{"compound": "V2TiReS8", "space_group": "Pmm2", "method": "LDA", "theoretical band gap [eV]": 0.00}
{"compound": "PtCu3", "space_group": "Pm-3m", "method": "HSE06", "theoretical band gap [eV]": 0.00, "lab value": "band gap 0 eV (ordered L1_2, metallic, no gap)"}
{"compound": "rutile SnO2", "method": "TASK", "theoretical smallest direct gap [eV]": 2.711, "lab value": "band gap 3.6 eV (tetragonal)"}
{"compound": "Ti2GaC MAX phase", "space_group": "P63/mmc", "method": "r2SCAN", "density of states within about 0.2 eV of the Fermi level [states/eV per atom]": 0.324}
{"compound": "Mo6SnPb", "space_group": "P4/mmm", "method": "PBEsol", "energy of formation [eV/atom]": 0.44}
{"compound": "GdRuGe2", "space_group": "P21/m", "method": "r2SCAN", "net moment [μB/atom]": 1.78}
{"compound": "Cu3VSe2Te2", "space_group": "R3m", "method": "PBEsol", "energy of formation [eV/atom]": -0.33}
{"compound": "BaSe2S", "space_group": "P-421m", "method": "TASK", "hole mass (harmonic mean over directions) [m_e]": 1.094}
{"compound": "PdAl2Br4Cl2", "space_group": "I4/mmm", "method": "PBEsol", "energy of formation [eV/atom]": -0.36}
{"compound": "C3H6N8", "space_group": "P-1", "system": "at 1 GPa", "method": "r²SCAN+D3(BJ)-ATM", "remark": "doubtful", "mean electron mass [m_e]": 4.32}
{"compound": "Cd3S2Te", "space_group": "Immm", "method": "PBEsol", "bulk modulus [GPa]": 71}
{"compound": "Mo4Co3Ir", "space_group": "Pmm2", "method": "LDA", "theoretical band gap [eV]": 0.00}
{"compound": "CoRu7", "space_group": "Fm-3m", "method": "TASK", "density of states within about 0.2 eV of the Fermi level [states/eV per atom]": 0.952}
{"compound": "NbMo2Se4Te2", "space_group": "P-6m2", "method": "r²SCAN+D3(BJ)", "remark": "doubtful", "density of states within about 0.2 eV of the Fermi level [states/eV per atom]": 0.252, "largest spin moment on one atom [μB]": 0.382}
{"compound": "MnNi2Al", "space_group": "P4/mmm", "method": "PET-OMat-S (machine-learned potential)", "shear modulus (Hill average) [GPa]": 54.07, "Young's modulus (Hill average) [GPa]": 145.4, "Poisson's ratio (Hill average)": 0.345, "longitudinal speed of sound in a polycrystal [km/s]": 5.785, "transverse speed of sound in a polycrystal [km/s]": 2.816, "elastic Debye temperature [K]": 409.9}
{"compound": "CoIrAgAl3", "space_group": "I4/mmm", "method": "r2SCAN", "remark": "doubtful", "lattice constant c [Å]": 20.33}
{"compound": "UPt2Sn", "space_group": "P63/mmc", "system": "+0.8% biaxial strain in the (0001) plane", "method": "r2SCAN", "net moment [μB/atom]": 0.48}
{"compound": "YHgPb", "space_group": "P63mc", "method": "PBEsol", "lowest optical phonon at the zone centre (negative if imaginary) [cm⁻¹]": -26.20}
{"compound": "C2H6Zn", "space_group": "P21/c", "method": "LDA", "lowest optical phonon at the zone centre (negative if imaginary) [cm⁻¹]": 32.81}
{"compound": "C14H14B2N2O12Pt", "space_group": "P-1", "method": "DSH", "theoretical band gap [eV]": 5.40}
{"compound": "Ti3NbRu3Co", "space_group": "Amm2", "method": "vdW-DF-cx", "density of states within about 0.2 eV of the Fermi level [states/eV per atom]": 0.674, "spin polarisation near the Fermi level [%]": 22.10, "largest spin moment on one atom [μB]": 1.036}
{"compound": "CaFeSi2", "space_group": "Cmcm", "system": "lattice parameters set to CaFeGe2 values", "method": "PBEsol+DMFT", "largest lasting moment of a d shell in the paramagnet [μB]": 1.093, "largest instantaneous moment of a d shell [μB]": 1.952, "mass enhancement of the quasiparticles": 2.133}
{"compound": "PtSe2O6F2", "space_group": "P-3", "method": "r²SCAN+rVV10", "volume [Å³/atom]": 14.3}
{"compound": "CdZn5STe3Se2", "space_group": "Pm", "method": "TASK", "mean electron mass [m_e]": 0.17}